First-principles data

Calculations on a neutral Fe monovacancy (V_Fe) in marcasite FeTe2 (supercell of 24 atoms) with PBE (remark: doubtful: the smearing may have much effect on the result) yield an electron spin polarization in an energy window around EF of -5.83 %, a total spin moment ms of the cell of 0.737 μB and a largest single-site spin moment (m_max) of 0.156 μB.
With PBE+D3(BJ), we obtain for ordered Hf0.75Ti0.25Te2 (#10) a calculated Eg of 0.0 eV.
With PET-OMat-S (machine-learned potential), we obtain for Bi substituting for Ta (Bi_Ta) in TaMoS3Te (#156) (substitution level 1/4) (remark: doubtful: it includes the strain energy of another functional's geometry) a substitution energy E_sub of 4.7 eV.
With PBE+D3(BJ), we obtain for BiSbTe3 (Cm) a mean atomic volume of 33 Å^3/atom.